{"compound": "hexagonal FrYO2", "space_group": "P63/mmc, hexagonal", "system": "(11-20) surface, 7.1 Å thin film", "method": "DFT-PBEsol", "VBM depth below vacuum [eV]": 3.08}
{"compound": "rhombohedral In5NAs3Sb", "space_group": "R3m, rhombohedral", "system": "(11-20) surface, 6.3 Å thin film", "method": "hybrid DFT (HSE06)", "calculated VBM–CBM gap [eV]": 1.15}
{"compound": "MgYSc4", "space_group": "P4/mmm", "system": "(110) surface, 9.4 Å film", "method": "MS1", "WF [eV]": 2.91}
{"compound": "rhombohedral InGa4PSb4", "space_group": "R3m, rhombohedral", "system": "(11-20) surface, 4.3 Å thin film", "method": "DFT (r2SCAN)", "VBM depth below vacuum [eV]": 5.18}
{"compound": "SrAgO2", "space_group": "C2/m", "method": "DFT-PBEsol", "cell volume per atom [Å^3/atom]": 15.1}
{"compound": "Sr2Au2Al", "space_group": "C2/m", "system": "neutral Sr vacancy (8-fold site), 30-atom cell", "method": "vdW-DF-cx", "average DOS within approximately ±0.4 eV of the Fermi level [states/eV per atom]": 0.596}
{"compound": "orthorhombic Sn2OFBr", "space_group": "Cmme, orthorhombic", "system": "(110) surface, 7.7 Å thin film", "method": "r2SCAN+D3(BJ)-ATM", "surface energy per unit area [J/m²]": 0.30}
{"compound": "tetragonal Ga2Te5", "space_group": "I4/m, tetragonal", "method": "PBEsol+D3(BJ)", "hole effective mass (harmonic mean over directions) [m0]": 0.173}
{"compound": "monoclinic Tl2Cu2ZrS4", "space_group": "C2/m, monoclinic", "system": "(010) surface, 7.4 Å thin film", "method": "DFT (r2SCAN)", "surface energy per unit area [J/m²]": 0.46}
{"compound": "orthorhombic Ta2Ti3C5", "space_group": "Immm, orthorhombic", "system": "(010) surface, 8.7 Å thin film", "method": "BEEF-vdW", "calculated VBM–CBM gap [eV]": 0.00}
{"compound": "Mo2SSe3", "space_group": "Pmm2", "method": "hybrid DFT (HSE06)", "calculated widest gap in the density of states around EF [eV]": 1.256, "calculated occupied-unoccupied gap [eV]": 1.256}
{"compound": "LuPtAs", "space_group": "P63/mmc", "system": "Ni substituting for Pt, 1 in 12", "method": "MACE-MPA-0 (machine-learned potential)", "substitutional energy [eV]": 0.40}